{"compound": "monoclinic ZrO2", "system": "(Sr_{Zr}–Nb_{Zr}) defect complex, charge 0, spin 1/2, about C1 symmetry, nucleus: Sr with 7 O at 2.34 to 2.47 Å, part of the defect, 2.38 Å from the atom with the most spin", "method": "HSE", "remark": "this charge is never the stable one", "net spin on the atom (in its Voronoi cell) [electrons]": 0.017, "net s spin on the atom (in its PAW sphere) [electrons]": 0.007, "net p spin on the atom (in its PAW sphere) [electrons]": 0.009, "net d spin on the atom (in its PAW sphere) [electrons]": 0.009, "net f spin on the atom (in its PAW sphere) [electrons]": 0.002}
{"compound": "beta-Ga2O3", "system": "(In_{Ga}–Be_{Ga}) defect complex, charge +1, spin 1, on the Ga site with 4 O at a mean 1.84 Å and the Ga site with 6 O at a mean 2.00 Å, about C1 symmetry, nucleus: Ga with 6 O at 1.91 to 2.11 Å, 4.19 Å from the atom with the most spin", "method": "DD-PBE0 on HSE06 geometries", "net spin on the atom (in its Voronoi cell) [electrons]": -0.005}
{"compound": "β-Si3N4", "system": "Os_{Si} center, charge +1, spin 1/2, about Cs symmetry, nucleus: Si with 4 N at 1.73 Å, 5.36 Å from the atom with the most spin, mean of 2 alike", "method": "r2SCAN on HSE06 geometries", "net spin on the atom (in its Voronoi cell) [electrons]": 0.001}
{"compound": "diamond cubic Si", "space_group": "Fd-3m", "system": "(Cr_{i}–Zn_{Si}) defect complex, charge 0, spin 2, about Cs symmetry, nucleus: Si with 3 Si at 2.34 to 2.36 Å, 1 Zn at 2.53 Å and 1 Cr at 2.61 Å, 2.61 Å from the atom with the most spin, mean of 2 alike", "method": "r2SCAN on HSE06 geometries", "net spin on the atom (in its Voronoi cell) [electrons]": -0.027}
{"compound": "zinc-blende SiGe", "space_group": "F-43m", "system": "Nb on Si's site, an ordered alloy, charge -1, spin 1, about Td symmetry, nucleus: Nb with 4 Ge at 2.53 Å, part of the defect and with the most spin", "method": "HSE", "net spin on the atom (in its Voronoi cell) [electrons]": 1.610, "net s spin on the atom (in its PAW sphere) [electrons]": 0.016, "net p spin on the atom (in its PAW sphere) [electrons]": 0.005, "net d spin on the atom (in its PAW sphere) [electrons]": 1.267}
{"compound": "wurtzite ZnO", "space_group": "P6_3mc", "system": "(Li_{Zn}–Cu_{Zn}) defect complex, charge -1, spin 1/2, about Cs symmetry, nucleus: Cu with 4 O at 1.86 to 2.02 Å, part of the defect and with the most spin", "method": "PBEsol on HSE06 geometries", "net spin on the atom (in its Voronoi cell) [electrons]": 0.590}
{"compound": "4H-SiC", "system": "(O_{i}–Ga_{Si}) defect complex, 4H polytype, charge 0, spin 1/2, on the quasi-cubic site of Si, about Cs symmetry, nucleus: Si with 4 C at 1.86 to 1.89 Å, 4.46 Å from the atom with the most spin, mean of 2 alike", "method": "HSE", "net spin on the atom (in its Voronoi cell) [electrons]": 0.008, "net s spin on the atom (in its PAW sphere) [electrons]": 0.001, "net p spin on the atom (in its PAW sphere) [electrons]": 0.004, "net d spin on the atom (in its PAW sphere) [electrons]": 0.001}
{"compound": "Hf1 O4 Zr1", "space_group": "Pc", "system": "(La_{Hf}–Ga_{Hf}) defect complex, polar orthorhombic phase, Hf and Zr in alternate (001) planes, charge -1, spin 1/2, about C1 symmetry, nucleus: Hf with 7 O at 2.07 to 2.19 Å, 2.13 Å from the atom with the most spin", "method": "r2SCAN on HSE06 geometries", "remark": "this charge is never the stable one", "net spin on the atom (in its Voronoi cell) [electrons]": -0.008}